Calculated properties

the gas-phase ion-pair formation e⁻ + Ge(MeCp)2 → Ge(MeCp)⁺ + MeCp⁻ + e⁻ was studied in PBE0-D3(BJ)//ωB97X-D3(BJ) (remark: not checked against measurements), where its reaction threshold energy from thermochemistry at 0 K equals 6.04 eV.

Within ωB97M-V//ωB97X-D3(BJ), the gas-phase ion-pair formation e⁻ + MoO2H(iPr-amd) → MoO2H⁻ + iPr-amd⁺ (rearranged) + e⁻ (iPr-amd: N,N'-diisopropylacetamidinato) (remark: not checked against measurements) is found to have a reaction threshold energy from thermochemistry at 0 K of 7.78 eV.

the gas-phase ion-pair formation e⁻ + Ti(SiH3)(NMe2)3 → Ti(NMe2)3⁺ + SiH3⁻ + e⁻ was studied in r2SCAN-D4//ωB97X-D3(BJ) (remark: not checked against measurements), where its reaction threshold energy from thermochemistry at 0 K equals 6.59 eV.

the gas-phase dissociative electron attachment e⁻ + Sc(SMe)3 → Sc(SMe)2 + SMe⁻ was studied in B2GP-PLYP-D3(BJ)//ωB97X-D3(BJ) (remark: not checked against measurements), where its reaction threshold energy from thermochemistry at 0 K equals 2.20 eV.